DFT results

r2SCAN+rVV10 gives the band of the antisymmetric C-H stretch of CH3 bonded to C (2 modes per cell) at the reacting site after the step Si-H* + Ru(EtCp)(dmpd) → Si-Ru(EtCp)* + Hdmpd (dmpd = 2,4-dimethylpentadienyl) on Si(100)-(2×1)-H phase with all dimers doubly occupied as H–Si–Si–H (A_cell = 1.2 nm²) (remark: the product may have lower forms) a lowest harmonic normal-mode frequency within the band of 3087 cm^-1, an ω_harm (highest mode of the band) of 3100 cm^-1, a harmonic wavenumber ν̃ probed by a surface-normal electric field of 3088 cm^-1 and a harmonic vibrational wavenumber for polarisation in the surface plane of 3096 cm^-1.

ωB97M-V//r2SCAN+rVV10 gives the reaction Hf(NMe2)3* + F* → Hf vacancy + HfF(NMe2)3(g) at a top Hf atom (originally bonded to 6 F) on HfF₄ surface with (1̄11) orientation (A = 1.78 nm² per surface cell) (remark: not checked against measurements; a state may be metastable) a desorption energy of the volatile etch product of 3.65 eV.

r2SCAN+rVV10 gives a free-standing (111) slab of polar orthorhombic (Pca21) HfO₂ with 2 cation layers (polar axis along c, 4 O per surface replaced by 2 F each, per 45 Å² cell) (remark: not checked against measurements; it may have no barrier to the lower form; only metastable) a ⟨dM–O⟩ for μ_3-O at the positive polar surface of 2.13 Å, an average q_Bader of O bound to 3 cations (P+ face) of -1.29 e, a ⟨dM–O⟩ for μ_4-O at the positive polar surface of 2.21 Å and an average q_Bader of O bound to 4 cations (P+ face) of -1.32 e.

LAK on r2SCAN geometries predicts that an O atom (bonded to 1 Ga and 2 Zn; 3.06 Å from the defect) at an O vacancy holding one H (charge +1; as H on metal; the missing O was bonded to 2 Ga and 1 Zn; nearest metals Ga at 1.9 Å, Zn at 2.0 Å, Ga at 2.5 Å, Ga at 2.5 Å and Zn at 3.5 Å) in amorphous Ga-Zn mixed oxide with a molar Ga-to-Zn ratio of 2:1 (remark: such values missed their lab check; a learned potential made the glass; includes a lasting rearrangement of the glass) has a ¹⁷O quadrupolar coupling constant C_Q of 4.83 MHz.

PBEsol + Landauer transport gives Ni substituting for Sc at the Σ3 (112)[1-10] symmetric tilt grain boundary in L12 Al3Sc (0.61 solute atoms per nm²) (remark: the same calculation in r2SCAN missed its lab check on pure metals' clean boundaries; may not be converged) an additional specific resistance due to the solute of 0.14 fΩ m², a specific resistance (resistance × area) of 1.87 fΩ m², a mean electron reflectance of 51.4 % and a specific Landauer conductance (per unit area) of 0.2745 ×10¹⁵ S/m².

r2SCAN ΔSCF on HSE06 geometries gives an O atom (bonded to 2 Si at 1.60 to 1.62 Å with an angle of 125°; 4.2 Å from the defect's centre; 2.8 Å into the amorphous SiO2 from the interface) at an O vacancy (charge 0; 2.9 Å into the amorphous SiO2 from the interface) in a stack of amorphous Al₂O₃ film on amorphous SiO₂ (remark: atoms' shifts narrowly missed their lab check; one small model of the interface) a ΔBE (O 1s, same atom, with defect minus without) of 0.01 eV.

DFT (r2SCAN) predicts that Cu at the Σ3 (111)[1-10] symmetric tilt grain boundary in bcc W (one solute atom per 0.70 nm²) (remark: not checked against measurements) has an E_seg^FS (substitutional site in bulk W → most stable site on either fracture surface, negative = bound) of -1.99 eV.

DFT (r2SCAN) gives V substituted at the W position in non-crystalline Ru₄₆W₂₈N₂₆ (mean value over the sites sampled) (remark: a learned potential made the glass) a QB(V) of 1.44 e, an atoms-in-molecules (AIM) volume of V of 9.1 Å³, a magnetic moment of V of 0 Bohr magnetons and a distance between V and the closest atom of 1.92 Å.

RPBE//rev-vdW-DF2 predicts that HCHO adsorbed on Mo(110) already carrying 1.8 CH₂CHCHCH₂ adsorbates per square nanometre (lateral cell area: 1.12 nm²) (remark: the same calculation in rev-vdW-DF2 missed its lab check on clean surfaces; the layer has a lower arrangement that the search missed) has a surface binding energy of the adsorbate, Eb (negative if bound) of -1.59 eV and a ΔΔE_ads vs. clean surface (positive = weaker binding) of -0.02 eV.

r2SCAN+rVV10 predicts that Hf₀.₅Zr₀.₅O₂:Zn (Pca2₁, 3.12% cation-site substitution, 1.56% of O sites vacant for charge balance) (coherent with the (001) plane of the polar phase at +2% biaxial strain, in its own most stable orientation, one SQS supercell (Zr₁₆Hf₁₅ZnO₆₃)) has a Q_Bader(Zn), mean of 1.36 e, a Q_Bader(Hf), mean of 2.73 e, a Q_Bader(Zr), mean of 2.69 e and a Q_Bader(O), mean of -1.35 e.

PBE0-D3(BJ)//ωB97X-D3(BJ) gives the complex of WBr₄Cl with Al(CH₃)₂Br formed when WBr₅ and Al(CH₃)₂Cl exchange ligands in the gas phase (S = 1/2) (remark: not checked against measurements; strong spin-orbit coupling is left out) a H(298 K) − ΣH(free reactants, 298 K) of -99.1 kJ mol⁻¹.

DFT (r2SCAN) gives an excess Mn atom in non-crystalline HfSiO₄ (total cell charge +3, mean over cells of the lowest-energy site) (remark: this method missed its lab check; a learned potential made the glass) a distance between Mn and the closest atom of 1.84 Å.

r2SCAN+rVV10 gives an F atom (bonded to W; F-W 1.80 Å; one of 3 alike) of intact adsorbed WF6 on AlN(0001), with three F for every four top Al atoms (coverage 1.00 per nm²) (remark: the slab has an unscreened polarization field; a bond of the surface opens) a height h above the top non-H atom of the adsorbate-free slab of 1.8 Å.

RPBE predicts that an atom of cobalt replacing scandium at the coincidence interface joining the (111) face of Al₃Sc to the (0001) face of titanium (one solute per 0.87 nm² of interface, lattice-matched at 1:4 surface cells with a 0° twist, mismatch strain of -1.6% and -1.6% taken up by Ti) (remark: not checked against measurements; an idealized interface, with no sites tried inside the Ti) has a minimum segregation energy over all sites, relative to a substitutional site in bulk Al₃Sc (negative if bound) of -0.98 eV.

PBEsol on r2SCAN geometries gives migration of the Al interstitial in tantalum(III) nitride (space group P6̄2m) (remark: not checked against measurements; a lower path may be missing) an energy barrier for migration parallel to [001] of 1.76 eV and a migration barrier in all three dimensions of 2.14 eV.

hybrid DFT (HSE06) predicts that an As atom occupying an O lattice site in α-aluminum(III) oxide (space group R3̄c) (net magnetization 0 μB (q = +3), 1 μB (q = +2), metastable geometry for q = +3) (remark: it has rearranged away from the named sites; one charge is never the lowest (negative U); such values missed their lab check) has an energy released on relaxing charge state +3 from the equilibrium geometry of charge state +2 to its own of 1.94 eV, a dimensionless Huang–Rhys coupling constant S for the defect relaxing in charge state +3 from its charge +2 geometry of 42, a ħω_eff, charge state q = +3, along the +3/+2 configuration coordinate of 41 meV, an energy released on relaxing charge state +2 from the equilibrium geometry of charge state +3 to its own of 2.29 eV, a dimensionless Huang–Rhys coupling constant S for the defect relaxing in charge state +2 from its charge +3 geometry of 60 and a ħω_eff, charge state q = +2, along the +3/+2 configuration coordinate of 34 meV.

r2SCAN+rVV10 predicts that the band of the O-H stretch of weakly hydrogen-bonded OH bonded to La and Si (mixed with the O-H stretch of weakly hydrogen-bonded OH bonded to Si; one mode per cell) at the reacting site after the step La-O-H* + Hf(NMe2)4 → La-O-Hf(NMe2)3* + HNMe2 (earlier: LaCp3 binds at O-H and loses Cp as CpH, then H2O replaces the grafted group's Cp with OH, releasing CpH (twice)) on (101)-oriented alpha-cristobalite SiO₂ with 4.9 Q3 Si-OH surface sites per nm² (A_cell = 1.6 nm²) (remark: such values missed their lab check in r2SCAN+rVV10; other bonds also changed, which the equation doesn't show; the product may have lower forms; rough for a hydrogen-bonded group) has an anharmonic vibrational frequency in the Morse approximation of 3476 cm^-1.

DFT (r2SCAN) predicts that an O atom (bonded to 2 Ga and 1 Zn; 3.35 Å from the defect) at interstitial H (charge -1; as H on metal; nearest metals Ga at 1.6 Å, Ga at 1.8 Å, Zn at 2.8 Å, Ga at 3.1 Å and In at 3.2 Å) in a-InGaZnO (In:Ga:Zn = 1:4:1) (remark: such values missed their lab check; a learned potential made the glass; usually not the lowest form at this charge) has a ¹⁷O quadrupolar coupling constant C_Q of 3.61 MHz and a quadrupolar asymmetry of 0.88.

optB86b-vdW on r2SCAN geometries predicts that vacancy-mediated migration of Bi in TiAlN₂ (space group I4₁/amd) (ordered-alloy cell, substitutional defect at N as a complex with a N monovacancy) (remark: the same calculation in r2SCAN missed its lab check) has a diffusion activation energy at constant vacancy concentration of 2.32 eV.

rev-vdW-DF2//r2SCAN+rVV10 predicts that the reaction Zn(C2H5)2(g) + H* → ZnC2H5* + C2H6(g) (exchange with a surface group; the molecule's C atom bonds to the surface group's H atom, and the rest of the molecule stays on the surface) at a surface N adatom on H-terminated InN(0001)-(2×2) with N adatoms (lateral cell area of 1.30 nm²) (remark: not checked against measurements; a barrierless path may exist; a higher saddle may lie on the way) has an activation energy from an intermediate of 1.59 eV, a TS energy vs. separated reactants of 0.26 eV and a reverse activation energy from an intermediate of 1.93 eV.

optB88-vdW//rev-vdW-DF2 predicts that the Br-loss step ScBr₃* → ScBr₂* + Br* on the ScSi(010) slab (Sc/Si-terminated, bulk cell edges c < a < b) (remark: the same calculation in rev-vdW-DF2 missed its lab check) has an activation barrier relative to the adsorbed reactant of 0.66 eV and a TS energy vs. gas-phase reactant of -3.51 eV.

r2SCAN with a full core hole predicts that an O atom (of a hydroxyl; neighbours Zn at 1.98 Å (which has 5 O), Zn at 2.05 Å (4 O), In at 2.33 Å (6 O); H at 1.002 Å; 1.0 Å from the defect) at interstitial H (charge +1; as a hydroxyl; nearest metals Zn at 2.2 Å, Zn at 2.4 Å, Zn at 2.5 Å, Ga at 2.5 Å and In at 2.7 Å) in a-InGaZnO (In:Ga:Zn = 1:1:2) (broadened by 1 eV, energy scale aligned to the experimental peak of ZnO) (remark: such values missed their lab check; a learned potential made the glass) has a rising-edge energy at 0.25 Mb in the O K-edge absorption spectrum of 533.67 eV, an absorption-weighted mean photon energy ⟨E⟩ at the O K edge from 528 to 548 eV of 539.62 eV, an O K-edge XAS peak position (1st of 2 peaks) of 536.3 eV and an E_peak (O K-edge XAS, 2nd of 2 peaks) of 539.5 eV.

harmonic transition-state theory on RPBE//rev-vdW-DF2 predicts that CH₃CH₂OH* → CH₃CHOH* + H* on Ir(111) precovered with 7.8 Cl/nm² (lateral cell area: 1.03 nm²) (remark: the search may have missed a lower arrangement of the layer; the barrier may be too low, as DFT didn't follow the whole path) has a log10 of the reverse reaction rate per site in s⁻¹ at unit coverages and 300 °C of 13.1 and a log10 of the reactive sticking coefficient at 300 °C, neglecting site blocking by the layer of -19.8.

r2SCAN+rVV10 predicts that the reaction Sr-O + NH3 → Sr-NH2 + H-O of one molecule with one Sr-O bond in amorphous SrTiO3 (at one 2.61 Å bond picked for a low product, with the attacked Sr bonded to 8 O, and the leaving O to 1 Ti and 3 Sr at angles of 87°, 104° and 159° to the bond, at the transition state) (remark: a learned potential made the glass; other bonds change too; the attacked bond doesn't fully break) has an imaginary frequency (rest of the glass fixed) of 897 cm^-1, an interatomic distance from the attacked Sr center to the leaving-group O of 2.68 Å, a r(Sr_attacked–N_molecule) of 2.79 Å, a N–H distance (N from the molecule, H the transferred atom) of 1.30 Å and an O···H distance (leaving atom to transferred atom) of 1.23 Å.

r2SCAN+rVV10 gives an unsupported (0001) slab of corundum-type α-Al₂O₃ (space group R3̄c) containing 7 cation layers (Miller-indexed on a 4.8 × 4.8 × 13.0 Å cell, 2×2 surface supercell, no adsorbates, 1 In replacing Al per 78 Å² cell in the first subsurface cation layer) (remark: not checked against measurements) a solution energy (taking up bixbyite In2O3 and giving off corundum) of 1.242 eV per In and a change in vacuum-level discontinuity on dopant incorporation (surface near the dopants minus remote surface) of -0.11 eV.

PBEsol on r2SCAN geometries predicts that migration of the Os interstitial in titanium monosilicide (space group Pnma) (a > c > b) (remark: not checked against measurements) has an energy barrier for migration parallel to [010] of 1.33 eV, a migration barrier in all three dimensions of 1.64 eV and a solution energy at the highest saddle point, relative to bulk Os of 5.67 eV.

LC-ωPBE-D3(BJ)/SMD//B3LYP-D4 predicts that OH⁻-induced splitting of SiF₃-NHSi(CH₃)₃ (SiCN model cluster) at its Si–N bond under aqueous conditions (extra explicit waters: 3, etchant: 1 M, mechanism: associative, path: alternative to the lowest found) (remark: this method missed its lab check; ωB97M-V's Si-N barriers are far below those from measured etch rates) has an activation free energy at 25 °C (largest rise from the reactants or any earlier minimum) of 55.2 kJ mol⁻¹.

rev-vdW-DF2 predicts that SiCl₄_ad on the NiSi(111) facet terminated by both Ni and Si in the presence of 7.8 preadsorbed nickel atoms per nm² (lateral cell area: 1.16 nm²) (remark: this method missed its lab check on clean surfaces; it binds differently on the clean surface) has a ΔΔE_ads vs. clean surface (positive = weaker binding) of -0.46 eV.

DFT (r2SCAN) predicts that an O atom (bonded to 1 In, 1 Ga and 1 Zn; 2.79 Å from the defect) at an O vacancy with one H 4.4 Å away (charge +1; as H on metal; the missing O was bonded to 2 Ga and 1 Zn; the metals nearest to the vacant site are Ga at 1.8 Å, Ga at 2.0 Å, Zn at 2.7 Å, Zn at 2.9 Å and Zn at 3.2 Å) in a-InGaZnO₄ model prepared by cooling at 3 K/ps (remark: such values missed their lab check; a learned potential made the glass) has a ¹⁷O quadrupolar coupling constant C_Q of -4.68 MHz and a quadrupolar asymmetry of 0.68.

optB88-vdW//rev-vdW-DF2 gives the reaction Rh(EtCp)(CO)2* → Rh(EtCp)(CO)* + CO* on Rh(111) precovered with 1.3 (EtCp) per nm² (lateral cell area: 1.57 nm²) (remark: the same calculation in rev-vdW-DF2 missed its lab check on clean surfaces' barriers) an activation barrier relative to the adsorbed reactant of 0.07 eV and a TS energy vs. gas-phase reactant of -3.50 eV.

DFT (r2SCAN) gives an H atom (neighbours Ga at 1.56 Å (which has 3 O), Zn at 2.21 Å (3 O); nearest O at 2.59 and 2.72 Å) at interstitial H (charge -1; as H on metal; nearest metals Ga at 1.6 Å, Zn at 2.2 Å, Zn at 2.6 Å, Ga at 3.1 Å and Ga at 3.2 Å) in a-InGaZnO (In:Ga:Zn = 1:2:1) (remark: such values missed their lab check, which had only other elements; a learned potential made the glass; usually not the lowest form at this charge; includes a lasting rearrangement of the glass) a ²H quadrupolar coupling constant (C_Q) of 0.073 MHz and a quadrupolar asymmetry of 0.16.

RPBE-D3(0) on r2SCAN+rVV10 geometries gives an isolated HF molecule on free-standing 1L h-BN with an 16-atom pyrene-type pore whose 10 rim atoms are each bonded to one H (the defect, once relaxed, is different on its two sides, one of which is termed upper) (remark: r2SCAN+rVV10 missed its lab check on the few such cases measured; partly strain, at r2SCAN+rVV10's lattice constant) a barrier to pass through the sheet from its deepest physisorption well of 0.058 eV.